Calculated properties

Q: What does GGA-PBEsol give for Cu2SOH2 [#31] (remark: without LO-TO splitting)?
A: The maximum zone-center phonon frequency (no LO-TO splitting) is 3552 cm^-1.

Q: What does EAM (force field) give for PdAuAg [#107]?
A: The mean atomic volume is 16 Å3/atom.